Computed values

Zr3PO (space group R-3), R-3 order with 62% unlike pairs by PBEsol => ΔEf -1.55 eV per atom
Ti2Cu3Ga (space group Cmmm) by PBEsol => ΔEf -0.12 eV per atom